First-principles data

O-decorated Σ9 (114)[1-10] symmetric tilt grain boundary in fcc Ir, with 0.8 solute atoms per square nanometre; RPBE (remark: the same calculation in r2SCAN missed its lab check; a lower structure may exist); strongest-binding-site segregation energy, relative to the most stable site in bulk Ir (negative if bound): -1.37 eV